Within DFT (PBEsol), HfRhGe (space group P-62m) is found to have a net magnetic moment of 0.00 μB per atom.
Within DFT (r2SCAN), Cs3PaO4 (space group I-4m2) is found to have a net magnetic moment of 0.00 μB per atom.
KMnH3 (space group Pm-3m) was studied in DFT (r2SCAN), where its net magnetic moment equals 0.00 μB per atom.
scheelite LiLuF4 was studied in r2SCAN0, where its net magnetic moment equals 0.00 μB per atom.
Cs3Fe2O5 (space group C2) was studied in r2SCAN+U, where its net magnetic moment equals 0.00 μB per atom.
BaCoO2 (space group I-42d) was studied in r2SCAN+U, where its net magnetic moment equals 0.00 μB per atom.
Within r2SCANh, CoF4 (space group P21/c) is found to have a net magnetic moment of 0.60 μB per atom.
Within DFT (r2SCAN), Yb2MnSe4 (space group Fd-3m) (remark: the magnetic order is undecided) is found to have a net magnetic moment of 0.86 μB per atom.
Fe2Ga2S5 (space group P63/mmc) was studied in r2SCAN+rVV10, where its net magnetic moment equals 0.00 μB per atom.
Within DFT (r2SCAN), SmHS (space group P-6m2) (remark: 4f moments left out) is found to have a net magnetic moment of 0.00 μB per atom.
Within DFT (PBE), Sr2Pb (space group Pnma) is found to have a net magnetic moment of 0.00 μB per atom.
La4B7C9 (space group Imm2) was studied in DFT (PBE), where its net magnetic moment equals 0.00 μB per atom.
Ba6ZnN3 (space group P63/m) was studied in DFT (r2SCAN), where its net magnetic moment equals 0.00 μB per atom.
MnFeSe2 (space group Pna21) was studied in r2SCAN+rVV10, where its net magnetic moment equals 0.25 μB per atom.
CsNiO2 (space group I-42d) was studied in DFT (r2SCAN), where its net magnetic moment equals 0.00 μB per atom.
defect chalcopyrite HgGa2Te4 (space group I-4) was studied in r2SCAN+rVV10, where its net magnetic moment equals 0.00 μB per atom.
Within DFT (PBE), RuPd2 (space group P-3m1) is found to have a net magnetic moment of 0.00 μB per atom.
Within r2SCAN+rVV10, chalcopyrite AgAlSe2 is found to have a net magnetic moment of 0.00 μB per atom.
Within DFT (r2SCAN), Ni6GeS2 (space group I4mm) (remark: the magnetic order is undecided) is found to have a net magnetic moment of 0.00 μB per atom.
VMo2S4 (space group P-1) was studied in DFT (r2SCAN), where its net magnetic moment equals 0.00 μB per atom.
Ag2Cu7O8 (space group C2/m) was studied in DFT (r2SCAN) (remark: the magnetic order is undecided), where its net magnetic moment equals 0.00 μB per atom.
Within DFT (PBE), Th5OsAs4 (space group P4/nmm) is found to have a net magnetic moment of 0.00 μB per atom.
YbNiB4 (space group Pbam) was studied in DFT (r2SCAN), where its net magnetic moment equals 0.00 μB per atom.
CdGaAlS4 (space group I-4) was studied in r2SCANh, where its net magnetic moment equals 0.00 μB per atom.
LaGaTeO6 (space group P312) was studied in hybrid DFT (HSE06), where its net magnetic moment equals 0.00 μB per atom.
Fe4NiAl8 (space group I4mm) was studied in DFT (r2SCAN), where its net magnetic moment equals 0.00 μB per atom.
Within hybrid DFT (HSE06), α-GaPO4 (space group P3121) is found to have a net magnetic moment of 0.00 μB per atom.
Within DFT (r2SCAN), Ni3Ga3SnGe2 (space group P3m1) is found to have a net magnetic moment of 0.00 μB per atom.
KCrVF6 (space group P63mc) was studied in r2SCAN+U, where its net magnetic moment equals 0.00 μB per atom.
LaMo2Re2Si2 (space group Cmmm) was studied in DFT (r2SCAN), where its net magnetic moment equals 0.00 μB per atom.
Within DFT (r2SCAN), MoMnP (space group Pnma) is found to have a net magnetic moment of 0.00 μB per atom.
Within DFT (r2SCAN), YFe3NiB (space group P6/mmm) is found to have a net magnetic moment of 0.00 μB per atom.